Calculated properties

Crystal	Symmetry	Theory	V/N [A^3/atom]
MgHf5Ni6	Immm	MACE-MPA-0 (machine-learned potential)	16.1
CdS3Zn2	#8	DFT-PBEsol	21.0